DFT results

| Formula | System | Method | Remark | log10 of the ratio of the uptake rate on Mo(110) to that on Si$_3$N$_4$ at 150 °C | log10 of the ratio of the uptake rate on Mo(110) to that on Si$_3$N$_4$ at 250 °C | log10 of the ratio of the uptake rate on Mo(110) to that on Si$_3$N$_4$ at 350 °C |
|---|---|---|---|---|---|---|
| clean Mo(110) vs. a-Si$_3$N$_4$ bearing 4.3 NH$_2$/nm² and 4.3 NH/nm² | initial uptake of bis(tert-butylimido)bis(dimethylamido)molybdenum with no inhibitor, precursor at 10 Pa | transition-state theory on optB88-vdW//r²SCAN+rVV10 (no better than guessing on published processes) | r2SCAN+rVV10 missed its lab check on sticking probabilities; first steps on ideal surfaces, not a film's selectivity; one patch of a glass that a learned potential made; the slab has a lower form; this approach missed its lab check on selectivity; uptake on Mo(110) may be too high | 2.8 | 4.0 | 4.8 |